Within PBEsol, rutile MnF2 (P42/mnm) is found to have a lowest optical phonon at the zone centre (negative if imaginary) of 74.03 cm⁻¹. Within SevenNet-l3i5 (machine-learned potential), VMg2Sb3 (Cmcm) is found to have a lowest optical phonon at the zone centre (negative if imaginary) of -49.73 cm⁻¹.